Computed values

optB88-vdW gives cubic SrTiO3 (No. 221) (-3% strain along the [001] axis, no transverse cell relaxation) a calculated direct gap E_g,dir of 2.201 eV. In the lab, unstrained SrTiO3 (cubic perovskite, Pm-3m) shows a smallest direct gap of 3.75 eV (Γ-Γ).